First-principles data

compound  method  remark  vacancy-mediated migration barrier of substitutional Ge on Au sites along [001], as an Ge–vacancy pair [eV]  vacancy-mediated migration barrier of substitutional Ge on Au sites along [1-30], as an Ge–vacancy pair [eV]  Em^[001] (Ge interstitial/interstitialcy) [eV]  Em^[1-30] (Ge interstitial/interstitialcy) [eV]
Ge diffusion along the Σ5 (310)[001] symmetric tilt grain boundary in fcc Au  RPBE  the same calculation in r2SCAN missed its lab check  0.45  0.45  0.39  0.74